Simulation summary

Q: What does WC give for Zn2Cd2Se2STe (Pmm2)?
A: The CBM effective mass is 0.08 m0.

Q: What does r2SCANh give for GeSi9 (I-4)?
A: The calculated widest DOS gap near the Fermi level E_F is 1.235 eV and the calculated HOMO-LUMO energy gap ΔE_HL is 1.235 eV.

Q: What does PBE0 give for TiSiO4 (titanium orthosilicate) (Cmmm)?
A: The calculated widest DOS gap near the Fermi level E_F is 3.398 eV and the calculated HOMO-LUMO energy gap ΔE_HL is 3.398 eV.

Q: What does PBEsol+D3(BJ) give for Ga2AlBAs4 (Pm)?
A: The average volume per atom is 20 Å³/atom.

Q: What does DFT (PBEsol) give for ordered CoGe0.4Si0.6 (C2/m)?
A: The unit-cell parameter a is 12.74 Å, the b lattice parameter is 3.858 Å, the c-axis length is 4.804 Å, the mass density is 7.857 g cm⁻³, the avg. NN distance r_NN is 2.347 Å and the lattice parameter β (conventional cell) is 110.2 deg.

Q: What does DFT (PBEsol) give for the NbW2 (100) surface (Fmmm) (4.8 Å thick layer)?
A: The electronic density of states near the Fermi level (within about 0.2 eV) is 1.387 states/eV per atom.

Task: estimate the HSE06 hybrid DFT result for the CdHgSSe (11-20) surface (R3m) (8.4 Å thick layer).
Answer: calculated band gap E_g 1.9 eV

Q: What does DFT-LDA give for the L10 AuCu (110) surface (P4/mmm) (8.1 Å thick layer)?
A: The work function is 5.3 eV.